| Compound | Theory | Remark | Result |
|---|---|---|---|
| tetragonal Cu2HgGeS4(110) with a cubic ScPdSb(110) overlayer | r2SCAN+rVV10 | - | work of separation 1.81 J/m2; shortest interatomic distance across the interface 2.43 Å; interface dipole potential step ΔV -1.34 eV |
| cubic Sc3InN(110) with a tetragonal RuO2(100) overlayer, fit 2 | r2SCAN+rVV10 | - | work of separation 4.55 J/m2; shortest interatomic distance across the interface 2.01 Å; contact potential difference V_CPD 2.92 eV |
| Al-terminated Nb2AlC(0001) covered by Al3Sc(111) | r2SCAN+rVV10 | - | work of separation 2.59 J/m2; work of adhesion Wad (at most 2γ_metal) 2.59 J/m2; Young's contact angle 43.6 °; interfacial distance 2.40 Å |
| tetragonal CuInSe2(101) with a cubic CdS(110) overlayer, fit 2 | r2SCAN+rVV10 | - | work of separation 0.502 J/m2; shortest interatomic distance across the interface 2.18 Å; interface dipole potential step ΔV 0.0812 eV |
| orthorhombic CsS(011) with an orthorhombic InBr(111) overlayer | r2SCAN+rVV10 | - | work of separation 0.326 J/m2; shortest interatomic distance across the interface 2.77 Å; interface dipole potential step ΔV 1.57 eV |
| cubic ThN(100) with a cubic ScS(100) overlayer | r2SCAN+rVV10 | - | work of separation 2.32 J/m2; shortest interatomic distance across the interface 2.20 Å; contact potential difference V_CPD 0.254 eV |
| orthorhombic ZrGe2(010) with a cubic Rh(100) overlayer | r2SCAN+rVV10 | - | work of separation 5.39 J/m2; shortest interatomic distance across the interface 2.46 Å; contact potential difference V_CPD 0.845 eV |
| P-1 In4Sn3O12(001) on P63/m LaBr3(10-10) | r2SCAN+rVV10 | - | work of separation 0.804 J/m2; shortest interatomic distance across the interface 2.35 Å; interface dipole potential step ΔV -0.732 eV |
| cubic ZnS(110) with a monoclinic CuAl(10-1) overlayer | r2SCAN+rVV10 | this method failed a lab check: work of separation | work of separation 0.964 J/m2 |
| tetragonal CdZnTe2(100) [zincblende (110)] with a cubic NaCl(110) overlayer, fit 2 | r2SCAN+rVV10 | - | work of separation 0.207 J/m2; shortest interatomic distance across the interface 2.77 Å; interface dipole potential step ΔV -0.467 eV |
| tetragonal MnPt(101) with a hexagonal Ru(0001) overlayer | r2SCAN+rVV10 | - | work of separation 4.65 J/m2; shortest interatomic distance across the interface 2.72 Å; contact potential difference V_CPD 0.0293 eV |
| P63/mmc Os(0001) on Fm-3m CoSi2(111), fit 2 | r2SCAN+rVV10 | - | work of separation 4.45 J/m2; shortest interatomic distance across the interface 2.31 Å; contact potential difference V_CPD 0.221 eV |
| hexagonal CuAlO2(10-10) with a cubic BaO(100) overlayer | r2SCAN+rVV10 | - | work of separation 0.543 J/m2; shortest interatomic distance across the interface 1.76 Å; interface dipole potential step ΔV -1.20 eV |
| hexagonal Si3N4(0001) with a cubic Al(111) overlayer | r2SCAN+rVV10 | this method failed a lab check: work of separation | work of separation 2.62 J/m2 |
| Pt(001) on Al-ended LiAlO2(101) (γ-LiAlO2 structure) | r2SCAN+rVV10 | this method failed a lab check: a work of adhesion's change between two substrates | work of separation 1.46 J/m2; work of adhesion Wad (at most 2γ_metal) 1.46 J/m2; Young's contact angle 115 ° |
| tetragonal ZnP2(001) with a cubic RbBr(100) overlayer | r2SCAN+rVV10 | - | work of separation 0.409 J/m2; shortest interatomic distance across the interface 2.80 Å; interface dipole potential step ΔV -2.19 eV |
| tetragonal ScPO4(100) with a tetragonal MgF2(110) overlayer | r2SCAN+rVV10 | - | work of separation 0.496 J/m2; shortest interatomic distance across the interface 2.16 Å; interface dipole potential step ΔV 0.901 eV |
| P6/mmm AlB2(0001) on P42/mnm SnO2(100) | r2SCAN+rVV10 | this method failed a lab check: work of separation | work of separation 4.11 J/m2 |
| cubic KZnF3(110) with a cubic Fe(110) overlayer, fit 2 | r2SCAN+rVV10 | this method failed a lab check: work of separation | work of separation 1.23 J/m2 |
| tetragonal AgTcO4(001) with a monoclinic BiVO4(010) overlayer | r2SCAN+rVV10 | - | work of separation 0.974 J/m2; shortest interatomic distance across the interface 2.48 Å; interface dipole potential step ΔV 0.0985 eV |
| cubic LiI(100) with a cubic KCl(100) overlayer, fit 2 | r2SCAN+rVV10 | - | work of separation 0.185 J/m2; shortest interatomic distance across the interface 2.41 Å; interface dipole potential step ΔV -0.386 eV |
| hexagonal Ti(0001) with a cubic LaS(100) overlayer | r2SCAN+rVV10 | - | work of separation 1.97 J/m2; shortest interatomic distance across the interface 2.46 Å; contact potential difference V_CPD -2.67 eV |
| Ta-terminated tungsten carbide-structured TaN(10−11) covered by Os(0001) | r2SCAN+rVV10 | - | work of separation 5.11 J/m2; work of adhesion Wad (at most 2γ_metal) 5.11 J/m2; Young's contact angle 66.3 °; interfacial distance 2.34 Å |
| orthorhombic InBr(010) with a cubic RbCl(100) overlayer, fit 2 | r2SCAN+rVV10 | - | work of separation 0.191 J/m2; shortest interatomic distance across the interface 3.48 Å; interface dipole potential step ΔV -0.314 eV |
| monoclinic ZrS3(001) with an orthorhombic SiS2(110) overlayer | r2SCAN+rVV10 | - | work of separation 0.171 J/m2; shortest interatomic distance across the interface 3.37 Å; interface dipole potential step ΔV 0.0179 eV |
| orthorhombic Cu3Al(001) with a cubic Pt(111) overlayer, fit 2 | r2SCAN+rVV10 | - | work of separation 4.03 J/m2; shortest interatomic distance across the interface 2.35 Å; contact potential difference V_CPD 1.35 eV |
| monoclinic As2Te3(001) with a tetragonal IrO2(110) overlayer | r2SCAN+rVV10 | this method failed a lab check: work of separation | work of separation 1.37 J/m2 |
| F-43m ZnTe(110) on F-43m TaRuSb(110) | r2SCAN+rVV10 | - | work of separation 1.86 J/m2; shortest interatomic distance across the interface 2.63 Å; interface dipole potential step ΔV -0.263 eV |
| Pm-3m PbTiO3(100) on Fm-3m SnF3(100) | r2SCAN+rVV10 | - | work of separation 0.908 J/m2; shortest interatomic distance across the interface 1.99 Å; interface dipole potential step ΔV -1.50 eV |
| orthorhombic AlGaN2(010) [wurtzite (10-10)] with a rhombohedral Ti5Al2C3(0001) overlayer | r2SCAN+rVV10 | this method failed a lab check: work of separation | work of separation 4.03 J/m2 |
| tetragonal SnO2(100) with a cubic BaO(100) overlayer | r2SCAN+rVV10 | - | work of separation 0.645 J/m2; shortest interatomic distance across the interface 2.86 Å; interface dipole potential step ΔV -2.53 eV |
| tetragonal MgF2(110) with a hexagonal BeO(10-10) overlayer, fit 2 | r2SCAN+rVV10 | - | work of separation 0.621 J/m2; shortest interatomic distance across the interface 1.62 Å; interface dipole potential step ΔV -0.567 eV |